DFT results

Formula  Symmetry  Theory  Remark  Energy of mixing from Pb and Sn in the Fm-3m structure [meV/atom]  Transverse speed of sound in a polycrystal [km/s]  Elastic Debye temperature [K]
SnPb3  Pm-3m  LAK  doubtful  -4.554  0.981  102.0